r2SCAN+rVV10 run on amorphous Se60Ge25Te15 (remark: a learned potential made the glass) finished: density = 4.40 g/cm³